Ru3RhAl4 (space group Im-3m), Pt-on-Rh substitution, 1/4 substitution; DFT-PBEsol; ΔE_sub -0.34 eV
TiSnSe4 (space group P3m1), Bi-on-Ti substitution, 1/4 substitution; DFT-PBE (remark: doubtful: it includes the strain energy of another functional's geometry); ΔE_sub 2.63 eV
Li6SbBi (space group R-3m), Ge-on-Bi substitution, -0.5% equibiaxial strain in (0001) ∥ cubic {111}, replacing 1 in every 4; r²SCAN+rVV10 (remark: doubtful: it includes the strain energy of another functional's geometry); ΔE_sub 1.21 eV
Ga3Al2As5 (space group R3m), P-on-As substitution (site 1 of 5), 1/20 substitution; revPBE+D3(BJ) (remark: doubtful: it includes the strain energy of another functional's geometry); ΔE_sub -0.21 eV
CdZn5O6 (space group Pmm2), In-on-Zn substitution (site 1 of 3), 1/10 substitution; vdW-DF-cx (remark: doubtful: it includes the strain energy of another functional's geometry); ΔE_sub 0.63 eV
YInScAlO6 (space group R3), Zn-on-Al substitution, 1/4 substitution; r²SCAN+D3(BJ) (remark: doubtful: it includes the strain energy of another functional's geometry); ΔE_sub 6.37 eV
TaMoN2 (space group P3m1), W-on-Mo substitution (site 2 of 2), 1/8 substitution; MACE-MPA-0 (machine-learned potential); ΔE_sub 0.35 eV
CrF3 (space group R-3c), O-on-F substitution, 1/24 substitution; DFT-PBE; ΔE_sub 1.60 eV
PdAuSn8 (space group C2), Bi-on-Sn substitution (site 2 of 2), 1/24 substitution; DFT-PBEsol; ΔE_sub 0.23 eV
InAl2BSb4 (space group R3m), Be substituting for B, 1 in 4; DFT (LDA); ΔE_sub -1.84 eV
Ru5Rh2 (space group C2/m), Au substituting for Rh, 1 in 10; PET-MAD-S 1.6 (machine-learned potential); ΔE_sub 0.76 eV
TaNbP2 (space group Imm2), Ge-on-P substitution (next to 4 Nb and 2 Ta), doped at 1 in 18, biaxially strained by +0.5% in the (010) plane (tetragonal {100}); DFT-PBEsol (remark: doubtful: it includes the strain energy of another functional's geometry); ΔE_sub 1.75 eV
ZrSnSe4 (space group P2/m), Te substituting for Se (next to 2 Sn and 1 Zr), 1 in 16; PBE+D3(BJ); ΔE_sub 0.50 eV
TiPtSTe3 (space group Pm), Se-on-Te substitution (site 2 of 3), 1/12 substitution; PET-OMat-S (machine-learned potential) (remark: doubtful: it includes the strain energy of another functional's geometry); ΔE_sub -0.04 eV
ZrTiC2 (space group R-3m), Y-on-Zr substitution, 1/7 substitution; DFT-PBE; ΔE_sub 2.05 eV
antiperovskite Ca3NSb, Te-on-Sb substitution, 1/7 substitution; MACE-MPA-0 (machine-learned potential); ΔE_sub -0.45 eV